Simulation summary

1. Si–Si bond cleavage by aqueous NH2O⁻ at the (100)-like SiH(OH)-Si edge site of the H-terminated Si10 cage cluster, 3 further explicit waters, etchant at 1 mol/L, associative path: LC-ωPBE-D3(BJ)/SMD//B3LYP-D4 (remark: this method missed its lab check) ΔGPC relative to isolated reactants (T = 25 °C) -69.7 kJ/mol
2. the aqueous cleavage of the Si-O bond of Si(OH)3-OSi(OH)3 (a cluster model of SiO2) by HF, 6 further explicit waters, etchant at 1 mol/L, associative path: LC-ωPBE-D3(BJ)/SMD//B3LYP-D4 (remark: this method missed its lab check) ΔGPC relative to isolated reactants (T = 25 °C) 5.8 kJ/mol
3. F⁻ attack on a SiF3-OSiH3 cluster representing SiO2 with Si–O bond rupture in aqueous medium, 4 further explicit waters, etchant at 1 mol/L, associative path: LC-ωPBE-D3(BJ)/SMD//B3LYP-D4 (remark: this method missed its lab check) ΔGPC relative to isolated reactants (T = 25 °C) -21.2 kJ/mol
4. splitting of the silicon model compound SiH2(SiH3)-SiH3 at the Si-Si bond by the OH⁻ anion in water, 2 further explicit waters, etchant at 1 mol/L, associative path: DLPNO-CCSD(T)/CBS//B3LYP-D4 plus ωB97M-V/SMD solvation (remark: this method missed its lab check) ΔGPC relative to isolated reactants (T = 25 °C) -73.7 kJ/mol
5. hydrolysis of the Si–Si bond in the SiGe cluster model Si(OH)3-Si(SiH3)2GeH3 in aqueous solution, 3 further explicit waters, in pure water, associative path: LC-ωPBE-D3(BJ)/SMD//B3LYP-D4 (remark: this method missed its lab check) ΔGPC relative to isolated reactants (T = 25 °C) -70.7 kJ/mol
6. B(NH2)(OH)–NHB(NH2)2 cluster model of boron nitride with its B–N bond cleaved by HF in aqueous solution, 3 further explicit waters, etchant at 1 mol/L, associative path: PBE0-D3(BJ)/SMD//B3LYP-D4 (remark: this method missed its lab check) ΔGPC relative to isolated reactants (T = 25 °C) -56.1 kJ/mol
7. cleavage of the Si–N bond by HF in water for the SiF3-N(CH3)2 cluster model of SiCN, 3 further explicit waters, etchant at 1 mol/L, associative path: ωB97M-V/SMD//B3LYP-D4 (remark: this method missed its lab check) ΔGPC relative to isolated reactants (T = 25 °C) -118.7 kJ/mol
8. the aqueous cleavage of the Si-N bond of SiF3-N(SiH3)2 (a cluster model of silicon nitride) by water, no further explicit waters, etchant at 1 mol/L, associative path: ωB97M-V/SMD//B3LYP-D4 (remark: this method missed its lab check) ΔGPC relative to isolated reactants (T = 25 °C) -9.2 kJ/mol
9. aqueous cleavage of the Sn-O bond of Sn(CH3)(OH)2-OSn(OH)2CH3 (a cluster model of a tin-oxo resist) by H2O2 (keeping its O-O bond), 3 further explicit waters, etchant at 1 mol/L, a path on which the metal first binds the new group: PBE0-D3(BJ)/SMD//B3LYP-D4 (remark: this method missed its lab check; includes the metal's uptake of water; the metal may hold too few waters; forms with a further bridge, which can be much lower, were left out) ΔGPC relative to isolated reactants (T = 25 °C) 2.8 kJ/mol
10. aqueous reaction of H3PO4 with Si(NH2)2(OH)–NHSiH3 (a molecular model of silicon nitride) to cleave the Si–N linkage, 6 further explicit waters, etchant at 1 mol/L, associative path: ωB97M-V/C-PCM//B3LYP-D4 (remark: this method missed its lab check) ΔGPC relative to isolated reactants (T = 25 °C) -76.1 kJ/mol
11. aqueous cleavage of the Si-Si bond of SiH(OSiH3)2-SiH3 (a cluster model of silicon's native oxide) by F⁻ with NH4⁺, 3 further explicit waters, etchant at 1 mol/L, its parts already together, associative path: r2SCAN-D4/SMD//B3LYP-D4 (remark: this method missed its lab check) ΔGPC relative to isolated reactants (T = 25 °C) -86.0 kJ/mol
12. aqueous reaction of H3PO4 with SiF3–N(SiH3)2 (a molecular model of silicon nitride) to cleave the Si–N linkage, 1 further explicit water, etchant at 1 mol/L, associative path: LC-ωPBE-D3(BJ)/SMD//B3LYP-D4 (remark: this method missed its lab check) ΔGPC relative to isolated reactants (T = 25 °C) -22.0 kJ/mol
13. splitting of the silicon model compound Si(SiH3)(OH)2-SiH3 at the Si-Si bond by the OH⁻ anion in water, 1 further explicit water, etchant at 1 mol/L, associative path: PBE0-D3(BJ)/SMD//B3LYP-D4 (remark: this method missed its lab check; with so few waters the separated reactants lie too high, so the etchant seems too reactive) ΔGPC relative to isolated reactants (T = 25 °C) -121.4 kJ/mol